RPBE//r2SCAN+rVV10 predicts that the reaction O-HfCl3* + glycol → O-HfCl2(OCH2CH2OH)* + HCl (co-reactant's ligand exchange; following O-H* + HfCl4 → O-HfCl3* + HCl; the grafted Hf is bonded to one O and one OH of the surface) on SiO₂(101) surface (α-cristobalite) bearing 4.9 OH/nm² as single silanols (surface cell area 1.63 nm²) (remark: r2SCAN+rVV10 missed its lab check on barriers; a lower path may exist) has an activation barrier relative to the adsorbed state of 0.68 eV, a saddle-point energy relative to the separated reactants of 0.14 eV, a reverse activation barrier measured from the adsorbed final state of 0.21 eV and an overall barrier height, largest energy difference between any state and a later, higher one, counting desorption of 0.68 eV.
HSE06-D3(BJ)//r2SCAN+rVV10 with a ωB97M-V cluster correction gives the etch step H2O2(g) → H2O (near the surface, with no covalent bond to it) + O (on its neighbour Si and a further Si), with the surface's Si-Si parted (the first reaction of H2O2 near the Ge-Si back bond of (*Si)2(*SiH)GeH) on Si0.5Ge0.5(100)-(2×1), with one H on each dimer atom (at a site where one Si atom starts bonded to Si at 2.35, Ge at 2.38, Ge at 2.40, Ge at 2.41 Å, 1.22 nm² cell) (remark: r2SCAN+rVV10 missed its lab check on barriers; another bond may react more easily; one random arrangement of the alloy) an activation barrier relative to the adsorbed state of 1.19 eV, a transition-state energy vs. reactants at infinite separation of 0.93 eV, a reverse activation barrier, E_a,rev of 6.13 eV and an E_a,overall (largest rise from any state to a later one) of 1.19 eV.
rev-vdW-DF2//r2SCAN+rVV10 predicts that the reaction Si-H* + AlCl3 → Si-AlCl2* + HCl (ligand exchange on a hydrogen-ended surface) on Si(111), with one H on each top Si atom (1.15 nm² cell) (remark: not checked against measurements) has an energy barrier relative to the adsorbed reactants of 1.46 eV, a relative energy of the TS (separated reactants = 0) of 0.81 eV, an E(TS) − E(adsorbed products) of 0.44 eV and a largest energy rise from any state to any later state along the reaction coordinate, including product desorption of 1.49 eV.
rev-vdW-DF2//r2SCAN+rVV10 gives the reaction N-H* + AlMe2(OiPr) → N-AlMe(OiPr)* + CH4 (first ligand exchange) on β-Si3N4(0001) with 6.0 NH2 and 6.0 NH per nm² (1.50 nm² cell) (remark: r2SCAN+rVV10 missed its lab check on barriers) an activation barrier relative to the adsorbed state of 1.30 eV, a saddle-point energy relative to the separated reactants of -0.28 eV and a reverse activation barrier measured from the adsorbed final state of 1.25 eV.